Relaxed structures from a DFT study of Sc on Si's site at the Si core of the Frank partial of vacancy type in SiC (P63mc)

They can include metastable forms and reference structures, such as a clean host or a free molecule. Learned potentials proposed many of the starting structures, and made any amorphous part.

The defect in the perfect supercell (C384ScSi383, charge -1), relaxed in r2SCAN:
768
Lattice="15.992 -20.1532 0 15.992 20.1532 0 0 0 12.3107" pbc="T T T"
C 15.991 -18.093 0
Si 17.764 -17.616 0
C 17.789 -15.715 0
Si 15.992 -15.128 0
C 10.659 -13.226 0
C 15.992 -13.226 0
C 21.324 -13.227 0
Si 14.216 -12.596 0
Si 19.546 -12.595 0
C 8.884 -10.701 0
C 14.215 -10.699 0
C 19.547 -10.699 0
Si 10.661 -10.077 0
Si 15.992 -10.077 0
Si 21.323 -10.078 0
C 10.662 -8.188 0
C 15.992 -8.187 0
C 21.323 -8.189 0
Si 7.109 -7.559 0
Si 12.439 -7.558 0
Si 17.769 -7.558 0
Si 23.099 -7.558 0
C 7.112 -5.666 0
C 12.44 -5.663 0
C 17.769 -5.663 0
C 23.098 -5.664 0
Si 5.334 -5.041 0
Si 10.663 -5.04 0
Si 15.993 -5.04 0
Si 21.322 -5.04 0
Si 26.653 -5.038 0
C 5.339 -3.154 0
C 10.666 -3.151 0
C 15.992 -3.151 0
C 21.32 -3.151 0
C 26.649 -3.15 0
Si 3.556 -2.525 0
Si 8.888 -2.52 0
Si 14.216 -2.52 0
Si 19.544 -2.52 0
Si 24.874 -2.519 0
C 29.963 -0.707 0
C 3.561 -0.631 0
C 8.892 -0.626 0
C 14.217 -0.625 0
C 19.542 -0.625 0
C 24.862 -0.625 0
Si 5.333 -0.004 0
Si 10.665 -0.002 0
Si 15.992 -0.001 0
Si 21.319 -0.001 0
Si 26.642 -0.005 0
C 5.335 1.887 0
C 10.665 1.887 0
C 15.992 1.887 0
C 21.32 1.887 0
C 26.648 1.887 0
Si 7.109 2.517 0
Si 12.44 2.518 0
Si 17.769 2.519 0
Si 23.098 2.518 0
Si 28.432 2.516 0
C 7.111 4.413 0
C 12.44 4.413 0
C 17.769 4.413 0
C 23.098 4.413 0
C 28.43 4.417 0
Si 5.332 5.035 0
Si 10.663 5.037 0
Si 15.992 5.037 0
Si 21.323 5.037 0
Si 26.655 5.036 0
C 10.662 6.925 0
C 15.992 6.925 0
C 21.322 6.925 0
Si 8.885 7.556 0
Si 14.216 7.557 0
Si 19.546 7.557 0
Si 24.876 7.556 0
C 14.216 9.45 0
C 8.884 9.45 0
C 19.546 9.45 0
Si 10.661 10.075 0
Si 15.992 10.076 0
Si 21.323 10.074 0
C 10.66 11.961 0
C 15.992 11.962 0
C 21.325 11.96 0
Si 12.437 12.594 0
Si 17.767 12.599 0
C 12.435 14.484 0
C 17.767 14.492 0
Si 15.991 15.141 0
C 15.99 17.046 0
Si 14.163 17.628 0
Sc 15.986 20.074 0
Si 15.105 -17.615 1.534
Si 13.324 -15.109 1.542
Si 18.662 -15.11 1.539
C 13.322 -13.219 1.539
C 18.661 -13.22 1.542
Si 11.548 -12.594 1.538
Si 16.88 -12.596 1.538
C 11.548 -10.698 1.539
C 16.881 -10.699 1.539
C 22.211 -10.701 1.539
Si 7.996 -10.078 1.539
Si 13.327 -10.078 1.538
Si 18.657 -10.078 1.539
C 7.998 -8.19 1.539
C 13.327 -8.188 1.539
C 18.657 -8.188 1.539
C 23.987 -8.19 1.539
Si 9.774 -7.558 1.539
Si 15.104 -7.558 1.539
Si 20.434 -7.558 1.539
Si 25.765 -7.559 1.539
C 9.776 -5.664 1.539
C 15.104 -5.663 1.539
C 20.433 -5.663 1.539
C 25.762 -5.665 1.539
Si 7.999 -5.04 1.539
Si 13.328 -5.04 1.539
Si 18.657 -5.04 1.539
Si 23.987 -5.039 1.539
C 2.684 -3.172 1.541
C 8.002 -3.152 1.539
C 13.329 -3.151 1.539
C 18.656 -3.151 1.539
C 23.983 -3.152 1.539
Si 6.224 -2.52 1.539
Si 11.552 -2.52 1.539
Si 16.88 -2.52 1.539
Si 22.209 -2.52 1.539
Si 27.534 -2.518 1.545
C 6.231 -0.626 1.539
C 11.554 -0.625 1.539
C 16.88 -0.625 1.539
C 22.203 -0.625 1.539
Si 8.002 -0.002 1.538
Si 13.329 -0.001 1.539
Si 18.656 -0.001 1.539
Si 23.981 -0.002 1.54
Si 29.276 -0.014 1.54
C 2.671 1.887 1.54
C 8.002 1.888 1.539
C 13.329 1.887 1.539
C 18.656 1.887 1.539
C 23.983 1.887 1.539
C 29.313 1.887 1.54
Si 4.442 2.516 1.54
Si 9.775 2.518 1.539
Si 15.104 2.518 1.539
Si 20.433 2.518 1.539
Si 25.764 2.517 1.539
C 4.448 4.415 1.54
C 9.776 4.413 1.539
C 15.104 4.413 1.539
C 20.433 4.413 1.539
C 25.762 4.414 1.539
Si 7.997 5.036 1.539
Si 13.328 5.037 1.539
Si 18.657 5.037 1.539
Si 23.988 5.036 1.539
C 7.997 6.926 1.539
C 13.327 6.925 1.539
C 18.657 6.925 1.539
C 23.987 6.926 1.539
Si 6.219 7.556 1.539
Si 11.55 7.556 1.539
Si 16.881 7.557 1.539
Si 22.211 7.556 1.539
C 16.881 9.45 1.539
C 11.55 9.45 1.539
C 22.211 9.45 1.539
Si 7.996 10.075 1.539
Si 13.327 10.075 1.539
Si 18.657 10.076 1.538
C 13.327 11.962 1.539
C 18.658 11.963 1.538
Si 15.104 12.598 1.537
Si 20.437 12.592 1.539
C 15.103 14.491 1.537
C 20.441 14.482 1.539
Si 13.322 15.107 1.544
Si 18.664 15.108 1.539
C 15.092 -15.714 1.556
C 29.304 -3.172 1.552
C 27.493 -0.624 1.564
Si 2.689 -0.014 1.569
Si 16.906 17.628 1.579
C 1.01 -0.706 1.736
C 15.991 -18.266 3.078
Si 17.767 -17.638 3.074
C 17.769 -15.736 3.076
Si 15.989 -15.109 3.08
C 10.659 -13.226 3.078
C 15.994 -13.219 3.081
C 21.325 -13.227 3.078
Si 14.215 -12.595 3.077
Si 19.547 -12.594 3.079
C 8.884 -10.701 3.078
C 14.215 -10.698 3.078
C 19.547 -10.699 3.079
Si 10.661 -10.077 3.078
Si 15.993 -10.078 3.078
Si 21.323 -10.078 3.078
C 10.662 -8.188 3.078
C 15.992 -8.188 3.078
C 21.322 -8.189 3.078
Si 7.109 -7.559 3.078
Si 12.439 -7.558 3.078
Si 17.769 -7.558 3.078
Si 23.099 -7.559 3.078
C 7.112 -5.665 3.078
C 12.44 -5.663 3.078
C 17.769 -5.663 3.078
C 23.097 -5.664 3.078
Si 5.334 -5.04 3.078
Si 10.664 -5.04 3.078
Si 15.993 -5.04 3.078
Si 21.322 -5.04 3.078
Si 26.651 -5.041 3.079
C 5.341 -3.154 3.08
C 10.666 -3.151 3.078
C 15.993 -3.151 3.077
C 21.319 -3.151 3.078
C 26.644 -3.155 3.082
Si 3.563 -2.517 3.079
Si 8.889 -2.52 3.078
Si 14.216 -2.52 3.077
Si 19.544 -2.52 3.078
Si 24.87 -2.52 3.081
C 3.602 -0.624 3.099
C 8.893 -0.625 3.078
C 14.217 -0.625 3.077
C 19.541 -0.625 3.078
C 24.855 -0.626 3.086
C 30.205 -0.631 3.075
Si 0.018 -0.013 3.103
Si 5.355 -0.001 3.088
Si 10.666 -0.002 3.077
Si 15.992 -0.001 3.077
Si 21.318 -0.001 3.078
Si 26.629 -0.001 3.089
C 5.34 1.889 3.079
C 10.666 1.887 3.078
C 15.992 1.887 3.077
C 21.319 1.888 3.078
C 26.645 1.89 3.082
Si 7.112 2.519 3.078
Si 12.44 2.518 3.078
Si 17.769 2.519 3.077
Si 23.098 2.518 3.078
Si 28.428 2.517 3.075
C 7.112 4.414 3.078
C 12.44 4.413 3.078
C 17.769 4.413 3.078
C 23.097 4.414 3.078
C 28.425 4.415 3.079
Si 5.332 5.036 3.078
Si 10.663 5.037 3.078
Si 15.992 5.037 3.078
Si 21.322 5.037 3.078
Si 26.652 5.036 3.078
C 10.662 6.925 3.078
C 15.992 6.925 3.077
C 21.322 6.925 3.078
Si 8.885 7.556 3.078
Si 14.215 7.556 3.077
Si 19.546 7.557 3.078
Si 24.876 7.557 3.078
C 14.215 9.449 3.078
C 8.884 9.45 3.078
C 19.546 9.451 3.078
Si 10.661 10.074 3.078
Si 15.992 10.076 3.077
Si 21.323 10.075 3.078
C 10.659 11.96 3.078
C 15.992 11.962 3.077
C 21.324 11.961 3.079
Si 12.437 12.591 3.079
Si 17.769 12.595 3.078
C 12.433 14.481 3.082
C 17.77 14.485 3.078
Si 15.988 15.108 3.082
C 15.986 16.981 3.091
Si 14.214 17.627 3.076
Si 15.104 -17.635 4.614
C 15.102 -15.737 4.618
Si 13.326 -15.117 4.616
Si 18.656 -15.118 4.615
C 13.326 -13.225 4.616
C 18.659 -13.226 4.617
Si 11.55 -12.597 4.616
Si 16.882 -12.594 4.617
C 11.55 -10.7 4.616
C 16.882 -10.698 4.617
C 22.212 -10.702 4.617
Si 7.996 -10.078 4.617
Si 13.327 -10.078 4.617
Si 18.658 -10.077 4.617
C 7.997 -8.19 4.617
C 13.327 -8.188 4.617
C 18.657 -8.188 4.617
C 23.987 -8.191 4.617
Si 9.774 -7.558 4.617
Si 15.104 -7.558 4.616
Si 20.434 -7.558 4.616
Si 25.764 -7.56 4.617
C 9.776 -5.664 4.617
C 15.105 -5.663 4.616
C 20.433 -5.664 4.616
C 25.761 -5.667 4.617
Si 7.999 -5.04 4.617
Si 13.328 -5.04 4.616
Si 18.657 -5.04 4.616
Si 23.986 -5.041 4.617
C 8.004 -3.152 4.617
C 13.33 -3.151 4.616
C 18.655 -3.151 4.616
C 23.981 -3.153 4.618
C 29.313 -3.155 4.618
C 2.668 -3.15 4.616
Si 6.226 -2.52 4.618
Si 11.553 -2.52 4.616
Si 16.88 -2.52 4.616
Si 22.207 -2.52 4.617
Si 27.538 -2.521 4.617
C 0.889 -0.624 4.648
C 6.242 -0.626 4.623
C 11.556 -0.625 4.616
C 16.879 -0.625 4.616
C 22.2 -0.626 4.619
C 27.533 -0.626 4.618
Si 2.671 -0.006 4.619
Si 8.009 -0.002 4.62
Si 13.33 -0.001 4.616
Si 18.654 -0.001 4.616
Si 23.977 -0.001 4.62
Si 29.317 -0.005 4.613
C 2.668 1.887 4.617
C 8.003 1.888 4.617
C 13.33 1.887 4.616
C 18.655 1.887 4.616
C 23.982 1.888 4.618
C 29.315 1.888 4.616
Si 4.443 2.516 4.616
Si 9.777 2.519 4.617
Si 15.105 2.519 4.616
Si 20.432 2.519 4.616
Si 25.761 2.52 4.618
C 4.444 4.413 4.617
C 9.776 4.413 4.617
C 15.105 4.413 4.616
C 20.433 4.413 4.616
C 25.76 4.415 4.618
Si 7.998 5.037 4.617
Si 13.328 5.037 4.616
Si 18.657 5.037 4.616
Si 23.986 5.037 4.617
C 7.998 6.926 4.617
C 13.327 6.924 4.616
C 18.657 6.925 4.616
C 23.986 6.926 4.617
Si 6.22 7.556 4.617
Si 11.55 7.556 4.616
Si 16.881 7.557 4.616
Si 22.211 7.557 4.617
C 11.55 9.449 4.617
C 16.881 9.45 4.616
C 22.211 9.451 4.617
Si 7.996 10.074 4.617
Si 13.327 10.073 4.617
Si 18.658 10.075 4.617
C 13.325 11.958 4.617
C 18.658 11.961 4.617
Si 15.102 12.591 4.618
Si 20.434 12.596 4.617
C 15.099 14.48 4.619
C 20.436 14.489 4.617
Si 13.324 15.111 4.617
Si 18.657 15.116 4.616
Si 16.877 17.636 4.62
C 15.989 -18.262 6.155
Si 17.768 -17.638 6.155
C 17.769 -15.739 6.155
Si 15.991 -15.117 6.155
C 10.66 -13.226 6.155
C 15.993 -13.225 6.155
C 21.324 -13.227 6.155
Si 14.216 -12.597 6.155
Si 19.546 -12.597 6.155
C 8.885 -10.702 6.155
C 14.216 -10.7 6.155
C 19.547 -10.7 6.155
Si 10.662 -10.078 6.155
Si 15.993 -10.077 6.155
Si 21.323 -10.079 6.155
C 10.662 -8.189 6.155
C 15.992 -8.187 6.155
C 21.322 -8.189 6.155
Si 7.108 -7.558 6.155
Si 12.439 -7.558 6.155
Si 17.769 -7.558 6.155
Si 23.099 -7.559 6.155
C 7.11 -5.664 6.155
C 12.441 -5.663 6.155
C 17.769 -5.663 6.155
C 23.096 -5.665 6.155
Si 5.332 -5.038 6.155
Si 10.664 -5.04 6.155
Si 15.992 -5.04 6.155
Si 21.321 -5.04 6.155
Si 26.651 -5.041 6.155
C 5.336 -3.151 6.155
C 10.668 -3.152 6.155
C 15.993 -3.151 6.155
C 21.318 -3.152 6.155
C 26.647 -3.153 6.155
Si 3.556 -2.518 6.155
Si 8.891 -2.52 6.155
Si 14.216 -2.52 6.155
Si 19.543 -2.52 6.155
Si 24.872 -2.52 6.155
C 3.566 -0.625 6.155
C 8.9 -0.626 6.155
C 14.217 -0.625 6.155
C 19.539 -0.625 6.155
C 24.868 -0.625 6.155
C 30.202 -0.626 6.155
Si -0.001 0.001 6.155
Si 5.341 -0.003 6.155
Si 10.67 -0.001 6.155
Si 15.992 -0.001 6.155
Si 21.314 -0.001 6.155
Si 26.649 -0.002 6.155
C 5.336 1.887 6.155
C 10.667 1.888 6.155
C 15.992 1.887 6.155
C 21.318 1.888 6.155
C 26.648 1.888 6.155
Si 7.111 2.518 6.155
Si 12.441 2.519 6.155
Si 17.769 2.519 6.155
Si 23.096 2.519 6.155
Si 28.43 2.516 6.155
C 7.111 4.413 6.155
C 12.441 4.413 6.155
C 17.769 4.413 6.155
C 23.096 4.414 6.155
C 28.427 4.414 6.155
Si 5.331 5.035 6.155
Si 10.663 5.037 6.155
Si 15.993 5.037 6.155
Si 21.321 5.037 6.155
Si 26.652 5.037 6.155
C 10.663 6.925 6.155
C 15.992 6.925 6.155
C 21.321 6.926 6.155
Si 8.885 7.556 6.155
Si 14.215 7.556 6.155
Si 19.546 7.557 6.155
Si 24.877 7.557 6.155
C 14.216 9.448 6.155
C 8.885 9.45 6.155
C 19.546 9.45 6.155
Si 10.661 10.074 6.155
Si 15.993 10.073 6.155
Si 21.323 10.075 6.155
C 10.66 11.961 6.155
C 15.993 11.959 6.155
C 21.324 11.963 6.155
Si 12.437 12.593 6.155
Si 17.769 12.595 6.155
C 12.434 14.485 6.155
C 17.769 14.488 6.155
Si 15.989 15.112 6.155
C 15.989 16.996 6.155
Si 14.213 17.632 6.155
Si 15.104 -17.635 7.697
C 15.102 -15.737 7.692
Si 13.326 -15.117 7.694
Si 18.656 -15.118 7.695
C 13.326 -13.225 7.694
C 18.659 -13.226 7.693
Si 11.55 -12.597 7.694
Si 16.882 -12.594 7.693
C 11.55 -10.7 7.694
C 16.882 -10.698 7.693
C 22.212 -10.702 7.694
Si 7.996 -10.078 7.694
Si 13.327 -10.078 7.694
Si 18.658 -10.077 7.694
C 7.997 -8.19 7.694
C 13.327 -8.188 7.694
C 18.657 -8.188 7.694
C 23.987 -8.191 7.694
Si 9.774 -7.558 7.694
Si 15.104 -7.558 7.694
Si 20.434 -7.558 7.694
Si 25.764 -7.56 7.694
C 9.776 -5.664 7.694
C 15.105 -5.663 7.694
C 20.433 -5.664 7.694
C 25.761 -5.667 7.693
Si 7.999 -5.04 7.694
Si 13.328 -5.04 7.694
Si 18.657 -5.04 7.694
Si 23.986 -5.041 7.693
C 8.004 -3.152 7.693
C 13.33 -3.151 7.694
C 18.655 -3.151 7.694
C 23.981 -3.153 7.692
C 29.313 -3.155 7.692
C 2.668 -3.15 7.695
Si 6.226 -2.52 7.693
Si 11.553 -2.52 7.694
Si 16.88 -2.52 7.694
Si 22.207 -2.52 7.693
Si 27.538 -2.521 7.693
C 0.889 -0.624 7.662
C 6.242 -0.626 7.687
C 11.556 -0.625 7.695
C 16.879 -0.625 7.694
C 22.2 -0.626 7.691
C 27.533 -0.626 7.692
Si 2.671 -0.006 7.692
Si 8.009 -0.002 7.691
Si 13.33 -0.001 7.695
Si 18.654 -0.001 7.694
Si 23.977 -0.001 7.69
Si 29.317 -0.005 7.697
C 2.668 1.887 7.694
C 8.004 1.888 7.693
C 13.33 1.887 7.694
C 18.655 1.887 7.694
C 23.982 1.888 7.692
C 29.315 1.887 7.694
Si 4.443 2.516 7.695
Si 9.777 2.519 7.694
Si 15.105 2.519 7.694
Si 20.432 2.519 7.694
Si 25.761 2.52 7.693
C 4.444 4.413 7.694
C 9.776 4.413 7.694
C 15.105 4.413 7.694
C 20.433 4.413 7.694
C 25.76 4.415 7.693
Si 7.998 5.037 7.694
Si 13.328 5.037 7.694
Si 18.657 5.037 7.694
Si 23.986 5.037 7.694
C 7.998 6.926 7.694
C 13.327 6.924 7.694
C 18.657 6.925 7.694
C 23.986 6.926 7.694
Si 6.22 7.556 7.694
Si 11.55 7.556 7.694
Si 16.881 7.557 7.694
Si 22.211 7.557 7.694
C 11.55 9.449 7.694
C 16.881 9.45 7.695
C 22.211 9.451 7.694
Si 7.996 10.074 7.694
Si 13.327 10.073 7.694
Si 18.658 10.075 7.694
C 13.325 11.958 7.693
C 18.658 11.961 7.694
Si 15.102 12.591 7.693
Si 20.434 12.595 7.694
C 15.099 14.48 7.691
C 20.436 14.489 7.694
Si 13.324 15.111 7.693
Si 18.657 15.116 7.695
Si 16.877 17.636 7.691
C 15.991 -18.265 9.232
Si 17.767 -17.638 9.236
C 17.768 -15.736 9.235
Si 15.989 -15.109 9.23
C 10.659 -13.226 9.233
C 15.994 -13.219 9.23
C 21.325 -13.227 9.232
Si 14.215 -12.595 9.233
Si 19.547 -12.594 9.232
C 8.884 -10.701 9.233
C 14.215 -10.698 9.233
C 19.547 -10.699 9.232
Si 10.661 -10.077 9.233
Si 15.993 -10.078 9.233
Si 21.323 -10.078 9.233
C 10.662 -8.188 9.233
C 15.992 -8.188 9.233
C 21.322 -8.189 9.233
Si 7.109 -7.559 9.233
Si 12.439 -7.558 9.233
Si 17.769 -7.558 9.233
Si 23.099 -7.559 9.233
C 7.112 -5.665 9.232
C 12.44 -5.663 9.233
C 17.769 -5.663 9.233
C 23.097 -5.664 9.233
Si 5.334 -5.04 9.233
Si 10.664 -5.04 9.233
Si 15.993 -5.04 9.233
Si 21.322 -5.04 9.233
Si 26.651 -5.041 9.231
C 5.341 -3.154 9.231
C 10.666 -3.151 9.233
C 15.993 -3.151 9.233
C 21.319 -3.151 9.233
C 26.644 -3.155 9.229
Si 3.563 -2.517 9.232
Si 8.889 -2.52 9.233
Si 14.216 -2.52 9.233
Si 19.544 -2.52 9.233
Si 24.87 -2.52 9.23
C 3.602 -0.624 9.212
C 8.893 -0.625 9.233
C 14.217 -0.625 9.233
C 19.541 -0.625 9.233
C 24.855 -0.626 9.225
C 30.204 -0.63 9.235
Si 0.018 -0.013 9.208
Si 5.355 -0.001 9.223
Si 10.666 -0.002 9.233
Si 15.992 -0.001 9.233
Si 21.318 -0.001 9.232
Si 26.629 -0.001 9.221
C 5.34 1.889 9.231
C 10.666 1.887 9.233
C 15.992 1.887 9.233
C 21.319 1.888 9.233
C 26.645 1.89 9.229
Si 7.112 2.519 9.232
Si 12.44 2.518 9.233
Si 17.769 2.519 9.233
Si 23.098 2.518 9.233
Si 28.428 2.517 9.235
C 7.112 4.414 9.232
C 12.44 4.413 9.233
C 17.769 4.413 9.233
C 23.097 4.414 9.233
C 28.425 4.415 9.231
Si 5.332 5.036 9.232
Si 10.663 5.037 9.233
Si 15.992 5.037 9.233
Si 21.322 5.037 9.233
Si 26.652 5.036 9.232
C 10.662 6.925 9.233
C 15.992 6.925 9.233
C 21.322 6.925 9.233
Si 8.885 7.556 9.233
Si 14.215 7.556 9.233
Si 19.546 7.557 9.233
Si 24.876 7.557 9.233
C 14.215 9.449 9.233
C 8.884 9.45 9.233
C 19.546 9.451 9.233
Si 10.661 10.074 9.233
Si 15.992 10.076 9.233
Si 21.323 10.075 9.232
C 10.659 11.96 9.233
C 15.992 11.962 9.234
C 21.324 11.961 9.232
Si 12.437 12.591 9.231
Si 17.769 12.595 9.232
C 12.433 14.481 9.229
C 17.77 14.485 9.232
Si 15.988 15.108 9.228
C 15.986 16.981 9.22
Si 14.214 17.628 9.234
C 1.01 -0.705 10.575
C 27.493 -0.624 10.746
Si 2.689 -0.014 10.742
Si 16.905 17.629 10.732
Si 15.105 -17.615 10.777
C 15.092 -15.714 10.755
Si 13.324 -15.109 10.768
Si 18.662 -15.11 10.772
C 13.322 -13.219 10.771
C 18.661 -13.22 10.769
Si 11.548 -12.594 10.772
Si 16.88 -12.596 10.773
C 11.548 -10.698 10.772
C 16.881 -10.699 10.772
C 22.211 -10.701 10.772
Si 7.996 -10.078 10.772
Si 13.327 -10.078 10.772
Si 18.657 -10.078 10.771
C 7.998 -8.19 10.771
C 13.327 -8.188 10.772
C 18.657 -8.188 10.772
C 23.987 -8.19 10.772
Si 9.774 -7.558 10.772
Si 15.104 -7.558 10.772
Si 20.434 -7.558 10.772
Si 25.765 -7.559 10.772
C 9.776 -5.664 10.772
C 15.104 -5.663 10.772
C 20.433 -5.663 10.772
C 25.762 -5.665 10.772
Si 7.999 -5.04 10.771
Si 13.328 -5.04 10.772
Si 18.657 -5.04 10.772
Si 23.987 -5.039 10.772
C 2.684 -3.171 10.769
C 8.002 -3.152 10.771
C 13.329 -3.151 10.772
C 18.656 -3.151 10.772
C 23.983 -3.151 10.771
C 29.304 -3.172 10.759
Si 6.224 -2.52 10.771
Si 11.552 -2.52 10.772
Si 16.88 -2.52 10.772
Si 22.209 -2.52 10.772
Si 27.534 -2.517 10.766
C 6.231 -0.626 10.771
C 11.554 -0.625 10.772
C 16.88 -0.625 10.772
C 22.203 -0.625 10.771
Si 8.002 -0.002 10.772
Si 13.329 -0.001 10.772
Si 18.656 -0.001 10.772
Si 23.981 -0.002 10.77
Si 29.276 -0.013 10.77
C 2.671 1.887 10.77
C 8.002 1.888 10.772
C 13.329 1.887 10.772
C 18.656 1.887 10.772
C 23.983 1.887 10.771
C 29.313 1.887 10.77
Si 4.442 2.516 10.771
Si 9.775 2.518 10.772
Si 15.104 2.518 10.772
Si 20.433 2.518 10.772
Si 25.764 2.517 10.771
C 4.448 4.415 10.77
C 9.776 4.413 10.772
C 15.104 4.413 10.772
C 20.433 4.413 10.772
C 25.762 4.414 10.772
Si 7.997 5.036 10.772
Si 13.328 5.037 10.772
Si 18.657 5.037 10.772
Si 23.988 5.036 10.772
C 7.997 6.926 10.772
C 13.327 6.925 10.772
C 18.657 6.925 10.772
C 23.987 6.926 10.772
Si 6.219 7.556 10.772
Si 11.55 7.556 10.772
Si 16.881 7.557 10.772
Si 22.211 7.556 10.772
C 11.55 9.45 10.772
C 16.881 9.45 10.772
C 22.211 9.45 10.771
Si 7.996 10.075 10.772
Si 13.327 10.075 10.772
Si 18.657 10.076 10.772
C 13.327 11.962 10.771
C 18.658 11.963 10.772
Si 15.104 12.598 10.774
Si 20.437 12.592 10.772
C 15.103 14.491 10.774
C 20.441 14.482 10.772
Si 13.322 15.107 10.767
Si 18.664 15.108 10.771
